{"formula": "clean C54-TiSi2(001) slab", "case": "surface Ti atom (bonded to 6 Si, and to 2 O of the adsorbate; 0.1 Å above the adsorbate-free surface's top heavy atom) beside intact adsorbed RuO4, coverage 0.64 per nm²", "xc": "PBEsol ΔSCF on r2SCAN+rVV10 geometries", "remark": "its lab check passed, but had no case like this; the thin slab distorts; the surface is metastable, as it has a lower form; partly dissociated, with a bond stretched by over 18%; at best metastable, as a reacted form is lower; a bond of the surface opens", "Ti 2p3/2 binding energy shift relative to the substrate peak [eV]": 0.96}
{"formula": "pristine TiN(100)", "case": "surface Ti atom (bonded to 5 N, and to C of the adsorbate; level with the adsorbate-free surface's top heavy atom) beside the adsorbed product of the step Ru(dmbd)(CO)3 → Ru(dmbd)(CO)2* + CO* (dmbd = 2,3-dimethylbutadiene), coverage 0.86 per nm²", "xc": "r2SCAN ΔSCF on r2SCAN+rVV10 geometries", "remark": "its lab check passed, but had no case like this; the product may have lower forms", "Ti 2p3/2 binding energy shift relative to the substrate peak [eV]": -0.03, "ΔBE_initial(Ti 2p3/2) vs. substrate peak [eV]": 0.00, "final-state term of ΔEB(Ti 2p3/2) relative to the substrate peak [eV]": -0.03}